Computed values

1. hydrogenated a-SiCN containing 21 atom % H (Si₄₆N₃₂C₂₆H₂₈ supercell), one Kr atom, at the limiting constriction of one cell, ringed by 6 Si, 3 C and 3 N atoms, centre 0.7 Å from the nearest atom of the unperturbed matrix, nearest contact Kr–H at 2.34 Å: r2SCAN on r2SCAN+rVV10 geometries (remark: not checked against measurements; the glass is a bond-switching model; bonds of the glass change) activation energy for permeation, from the gas phase to the top of the easiest path through the glass 5.51 eV
2. amorphous-phase SiO₂, one HCl molecule, in the ring of 7 Si and 7 O forming one cell's limiting constriction, whose centre lies 2.22 Å from the nearest atom of the undistorted network, shortest contact 2.04 Å for H···O: r2SCAN+rVV10 (remark: not checked against measurements; a learned potential made the glass) activation energy for permeation, from the gas phase to the top of the easiest path through the glass 1.32 eV, diffusion barrier (highest point on the lowest-barrier path through the glass, relative to the lowest-energy site) 1.78 eV, zero-point energy correction to the permeation barrier 0.09 eV
3. amorphous SiOCN with 11 at.% H (Si₄₀O₄₀N₁₈C₁₀H₁₄ model), one H2O molecule, bottleneck ring of one model cell (8 Si, 1 C, 2 N, 5 O), center-to-nearest-atom distance 2.09 Å in the undisturbed glass, minimum contact distance 1.72 Å (H···O): rev-vdW-DF2 on r2SCAN+rVV10 geometries (remark: not checked against measurements; the glass is a bond-switching model; for the intact gas, which may also react with the glass) activation energy for permeation, from the gas phase to the top of the easiest path through the glass -0.08 eV, diffusion barrier (highest point on the lowest-barrier path through the glass, relative to the lowest-energy site) 0.59 eV
4. amorphous-phase HfSiO₄, one Ne atom, diffusion bottleneck of a single cell, in an Hf2Si3O5 ring, centered 2.26 Å from the closest atom of the guest-free glass, closest contact d(Ne–O) = 2.47 Å: PBE0-D3(BJ) on r2SCAN+rVV10 geometries (remark: not checked against measurements; a learned potential made the glass; the top is approximate, as no saddle converged) activation energy for permeation, from the gas phase to the top of the easiest path through the glass 0.56 eV, diffusion barrier (highest point on the lowest-barrier path through the glass, relative to the lowest-energy site) 0.67 eV
5. BPSG with an atomic ratio B:P:Si = 3:2:14 (modeled as Si₂₈B₆P₄O₇₅), one Xe atom, at the bottleneck of one cell, ring of 7 Si, 1 B and 8 O atoms, centered 1.62 Å from the nearest atom of the unperturbed glass, shortest contact Xe–B 2.68 Å: rev-vdW-DF2 on r2SCAN+rVV10 geometries (remark: not checked against measurements; the glass is a bond-switching model) activation energy for permeation, from the gas phase to the top of the easiest path through the glass 2.99 eV, diffusion barrier (highest point on the lowest-barrier path through the glass, relative to the lowest-energy site) 3.21 eV
6. hydrogenated amorphous SiC with 42 atomic percent hydrogen (simulated as Si₄₀C₄₄H₆₀), one HCl molecule, at the bottleneck of one simulation cell, in a ring of 10 Si and 10 C, centered 1.63 Å from the nearest atom of the unperturbed glass, shortest contact H–H 1.46 Å: PBE0-D3(BJ) on r2SCAN+rVV10 geometries (remark: not checked against measurements; the glass is a bond-switching model; for the intact gas, which may also react with the glass) activation energy for permeation, from the gas phase to the top of the easiest path through the glass 1.99 eV, diffusion barrier (highest point on the lowest-barrier path through the glass, relative to the lowest-energy site) 2.52 eV
7. hydrogen-free silicon oxycarbide glass with 9 atomic percent carbon (simulated as Si₄₂C₁₀O₆₄), one Ne atom, diffusion bottleneck of a single cell, in an Si10C1O9 ring, centered 2.34 Å from the closest atom of the guest-free glass, closest contact d(Ne–O) = 2.43 Å: r2SCAN on r2SCAN+rVV10 geometries (remark: not checked against measurements; the glass is a bond-switching model) activation energy for permeation, from the gas phase to the top of the easiest path through the glass 0.25 eV, diffusion barrier (highest point on the lowest-barrier path through the glass, relative to the lowest-energy site) 0.31 eV
8. Si₂₇C₁₈O₄₅H₅₄ model of organosilicate glass (SiCOH) with a methyl-to-silicon ratio of 2:3, one HCl molecule, one amorphous cell, at the diffusion path's bottleneck, nearest atom 1.39 Å from its center in the gas-free matrix, minimum penetrant–matrix distance H–O 1.99 Å: rev-vdW-DF2 on r2SCAN+rVV10 geometries (remark: not checked against measurements; the glass is a bond-switching model) activation energy for permeation, from the gas phase to the top of the easiest path through the glass 0.56 eV, diffusion barrier (highest point on the lowest-barrier path through the glass, relative to the lowest-energy site) 0.91 eV
9. organosilicate glass (SiCOH) with 25% of the bridging O atoms replaced by CH₂ (Si₃₂C₁₆O₄₈H₃₂ supercell), one CH4 molecule, bottleneck of a single cell, ring of 8 Si + 3 C + 5 O, center 1.76 Å from nearest unperturbed host atom, min. contact H–H 1.90 Å: rev-vdW-DF2 on r2SCAN+rVV10 geometries (remark: not checked against measurements; the glass is a bond-switching model) activation energy for permeation, from the gas phase to the top of the easiest path through the glass 0.85 eV, diffusion barrier (highest point on the lowest-barrier path through the glass, relative to the lowest-energy site) 1.17 eV
10. hydrogenated a-SiCN containing 39 atom % H (Si₃₆N₂₂C₂₈H₅₄ supercell), one HF molecule: rev-vdW-DF2 on r2SCAN+rVV10 geometries (remark: not checked against measurements; the glass is a bond-switching model; for the intact gas, which may also react with the glass; in some cells a lower path may be missing, or the barrier is only a lower bound for its path, or the top is approximate, as no saddle converged, or what the saddle joins is unconfirmed) activation energy for permeation, from the gas phase to the top of the easiest path through the glass (median of 5 cells) -0.10 eV, median percolation barrier for diffusion through 5 glass cells, each measured from its deepest site 0.63 eV
11. amorphous-phase Al₃O₃N, one Ar atom, passing through one cell's bottleneck, a ring of 6 Al, 2 N and 4 O, centre 0.66 Å from the closest atom of the undisturbed matrix, closest approach of Ar to Al 2.27 Å: r2SCAN on r2SCAN+rVV10 geometries (remark: not checked against measurements; a learned potential made the glass; bonds of the glass change) activation energy for permeation, from the gas phase to the top of the easiest path through the glass 5.88 eV, diffusion barrier (highest point on the lowest-barrier path through the glass, relative to the lowest-energy site) 3.35 eV
12. Si₃₆F₈O₆₈ model of FSG (SiOF) containing 7 atom % F, one Xe atom, at the diffusion-path bottleneck for a single cell, surrounding ring of 10 Si and 10 O, nearest atom of the undisturbed glass 1.17 Å from the centre, closest gas–glass pair Xe–F at 2.80 Å: r2SCAN+rVV10 (remark: not checked against measurements; the glass is a bond-switching model) activation energy for permeation, from the gas phase to the top of the easiest path through the glass 1.82 eV, diffusion barrier (highest point on the lowest-barrier path through the glass, relative to the lowest-energy site) 2.11 eV, zero-point energy correction to the permeation barrier 0.01 eV
13. amorphous-phase Ta₂O₅, one He atom, in the ring of 5 Ta and 5 O forming one cell's limiting constriction, whose centre lies 1.84 Å from the nearest atom of the undistorted network, shortest contact 2.37 Å for He···O: r2SCAN on r2SCAN+rVV10 geometries (remark: not checked against measurements; a learned potential made the glass) activation energy for permeation, from the gas phase to the top of the easiest path through the glass 0.36 eV, diffusion barrier (highest point on the lowest-barrier path through the glass, relative to the lowest-energy site) 0.34 eV
14. a-C:H (36 at.% H, C₉₆H₅₄), one Ar atom, at the bottleneck of one cell, 21-membered C ring, centered 1.32 Å from the nearest atom of the unperturbed glass, shortest contact Ar–H 2.17 Å: PBE0-D3(BJ) on r2SCAN+rVV10 geometries (remark: not checked against measurements; the glass is a bond-switching model) activation energy for permeation, from the gas phase to the top of the easiest path through the glass 1.70 eV, diffusion barrier (highest point on the lowest-barrier path through the glass, relative to the lowest-energy site) 1.97 eV
15. amorphous-phase Al₂SiO₅, one triplet O2 molecule, at the bottleneck of one cell, ring of 4 Al, 2 Si and 6 O atoms, centered 1.46 Å from the nearest atom of the unperturbed glass, shortest contact O–O 2.38 Å: rev-vdW-DF2 on r2SCAN+rVV10 geometries (remark: not checked against measurements; a learned potential made the glass; the search can miss sites where the gas takes an electron or reacts) activation energy for permeation, from the gas phase to the top of the easiest path through the glass 2.40 eV, diffusion barrier (highest point on the lowest-barrier path through the glass, relative to the lowest-energy site) 2.36 eV
16. amorphous-phase Zr₂Al₂O₇, one He atom, diffusion bottleneck of a single cell, in an Al1Zr3O4 ring, centered 1.63 Å from the closest atom of the guest-free glass, closest contact d(He–O) = 1.90 Å: r2SCAN on r2SCAN+rVV10 geometries (remark: not checked against measurements; a learned potential made the glass) activation energy for permeation, from the gas phase to the top of the easiest path through the glass 2.01 eV, diffusion barrier (highest point on the lowest-barrier path through the glass, relative to the lowest-energy site) 1.45 eV
17. amorphous-phase Si₃N₄, one Kr atom, in the ring of 7 Si and 7 N forming one cell's limiting constriction, whose centre lies 1.59 Å from the nearest atom of the undistorted network, shortest contact 2.48 Å for Kr···N: r2SCAN on r2SCAN+rVV10 geometries (remark: not checked against measurements; a learned potential made the glass; bonds of the glass change) activation energy for permeation, from the gas phase to the top of the easiest path through the glass 10.02 eV, diffusion barrier (highest point on the lowest-barrier path through the glass, relative to the lowest-energy site) 7.76 eV
18. amorphous-phase Ga₂O₃, one H2 molecule, in the ring of 4 Ga and 4 O forming one cell's limiting constriction, whose centre lies 1.98 Å from the nearest atom of the undistorted network, shortest contact 1.89 Å for H···O: r2SCAN+rVV10 (remark: not checked against measurements; a learned potential made the glass; for the intact gas, which may also react with the glass) activation energy for permeation, from the gas phase to the top of the easiest path through the glass 1.48 eV, zero-point energy correction to the permeation barrier 0.20 eV
19. hydrogenated amorphous silicon (a-Si:H) containing 10% hydrogen (H₁₂Si₁₀₈ supercell), one H2O molecule, at the bottleneck of one simulation cell, centered 0.65 Å from the nearest atom of the unperturbed glass, shortest guest–host contact H···H 1.57 Å: r2SCAN on r2SCAN+rVV10 geometries (remark: not checked against measurements; a learned potential made the glass; for the intact gas, which may also react with the glass; what the saddle joins is unconfirmed) activation energy for permeation, from the gas phase to the top of the easiest path through the glass 1.55 eV, diffusion barrier (highest point on the lowest-barrier path through the glass, relative to the lowest-energy site) 1.53 eV
20. amorphous-phase Al₂O₃, one He atom, in the ring of 4 Al and 4 O forming one cell's limiting constriction, whose centre lies 1.82 Å from the nearest atom of the undistorted network, shortest contact 1.96 Å for He···O: r2SCAN on r2SCAN+rVV10 geometries (remark: not checked against measurements; a learned potential made the glass) activation energy for permeation, from the gas phase to the top of the easiest path through the glass 2.05 eV, diffusion barrier (highest point on the lowest-barrier path through the glass, relative to the lowest-energy site) 1.94 eV
21. organosilicate glass (SiCOH) with CH3/Si = 1/3 (Si₃₀C₁₀O₅₅H₃₀ model), one He atom, one amorphous cell, at the diffusion path's bottleneck, nearest atom 2.08 Å from its center in the gas-free matrix, minimum penetrant–matrix distance He–H 2.19 Å: r2SCAN on r2SCAN+rVV10 geometries (remark: not checked against measurements; the glass is a bond-switching model) activation energy for permeation, from the gas phase to the top of the easiest path through the glass 0.06 eV, diffusion barrier (highest point on the lowest-barrier path through the glass, relative to the lowest-energy site) 0.07 eV
22. amorphous-phase ZrSiO₄, one He atom: PBE0-D3(BJ) on r2SCAN+rVV10 geometries (remark: the same calculation in r2SCAN+rVV10 missed its lab check on average over such films; a learned potential made the glass) activation energy for permeation, from the gas phase to the top of the easiest path through the glass (median of 5 cells) 0.68 eV, median percolation barrier for diffusion through 5 glass cells, each measured from its deepest site 0.72 eV
23. amorphous-phase TiO₂, one H2O molecule, in the ring of 5 Ti and 5 O forming one cell's limiting constriction, whose centre lies 1.6 Å from the nearest atom of the undistorted network, shortest contact 1.48 Å for H···O: rev-vdW-DF2 on r2SCAN+rVV10 geometries (remark: not checked against measurements; a learned potential made the glass; bonds of the glass change; for the intact gas, which may also react with the glass; a lower path may be missing) activation energy for permeation, from the gas phase to the top of the easiest path through the glass 1.75 eV, diffusion barrier (highest point on the lowest-barrier path through the glass, relative to the lowest-energy site) 2.27 eV
24. a-SiO₂ (1 OH per 6 Si, Si₃₆O₇₅H₆ supercell), one CO2 molecule, one amorphous cell, at the diffusion path's bottleneck, nearest atom 0.7 Å from its center in the gas-free matrix, minimum penetrant–matrix distance O–H 1.97 Å: rev-vdW-DF2 on r2SCAN+rVV10 geometries (remark: not checked against measurements; the glass is a bond-switching model; a lower path may be missing) activation energy for permeation, from the gas phase to the top of the easiest path through the glass 0.56 eV, diffusion barrier (highest point on the lowest-barrier path through the glass, relative to the lowest-energy site) 0.86 eV